DFT results

Compound; System; Functional; Remark; Result
Si(100)-(2×1) surface with every surface dimer terminated by one H per atom; "etch step (*Si)SiF3 + HF(g) → *SiH + SiF4(g) (HF breaking the last Si-Si back bond; once the site has reacted with 2 HF), cell area 1.18 nm²"; transition-state theory on ωB97M-V//r2SCAN+rVV10; r2SCAN+rVV10 missed its lab check on barriers; "log10 of the rate of crossing the barrier in s⁻¹ (from the gas at 1 Torr, per free site, 25 °C) -20.4; log10 of the rate of crossing the barrier in s⁻¹ (from the gas at 1 Torr, per free site, 250 °C) -10.6; log10 of the rate of crossing the barrier in s⁻¹ (from the gas at 1 Torr, per free site, 600 °C) -5.3; log10 of the rate constant of crossing the barrier in s⁻¹ (from the adsorbed state, 25 °C) -14.9; log10 of the rate constant of crossing the barrier in s⁻¹ (from the adsorbed state, 250 °C) -3.6"
low-cristobalite SiO2(101) with 4.9 single silanol groups per square nanometre; "reaction O-HfBr3* + NH3 → O-HfBr2(NH2)* + HBr (co-reactant's ligand exchange; following O-H* + HfBr4 → O-HfBr3* + HBr; the grafted Hf is bonded to one O and one OH of the surface), surface supercell of 1.63 nm²"; transition-state theory on rev-vdW-DF2//r2SCAN+rVV10; "r2SCAN+rVV10 missed its lab check on barriers; the products lie above the transition state"; "log10 of the rate of crossing the barrier in s⁻¹ (from the gas at 1 Torr, per free site, 300 °C) -2.5; log10 of the rate of crossing the barrier in s⁻¹ (from the gas at 1 Torr, per free site, 400 °C) -1.9; log10 of the rate constant of crossing the barrier in s⁻¹ (from the adsorbed state, 100 °C) -7.6; log10 of the rate constant of crossing the barrier in s⁻¹ (from the adsorbed state, 200 °C) -3.4; log10 of the rate constant of crossing the barrier in s⁻¹ (from the adsorbed state, 300 °C) -0.6; log10 of the rate constant of crossing the barrier in s⁻¹ (from the adsorbed state, 400 °C) 1.3"
chlorine-passivated silicon (001) surface with 2×1 periodicity; "reaction GeH4(g) + Cl* → GeH3* + HCl(g) (exchange with a surface group; the two bonds swap partners) at a surface Ge atom next to Si, surface supercell of 2.36 nm²"; transition-state theory on r2SCAN+rVV10; not checked against measurements; "log10 of the rate of crossing the barrier in s⁻¹ (from the gas at 1 Torr, per free site, 400 °C) -7.6; log10 of the rate of crossing the barrier in s⁻¹ (from the gas at 1 Torr, per free site, 600 °C) -5.1; log10 of the rate of crossing the barrier in s⁻¹ (from the gas at 1 Torr, per free site, 800 °C) -3.5; log10 of the rate of crossing the barrier in s⁻¹ (from the gas at 1 Torr, per free site, 1000 °C) -2.3"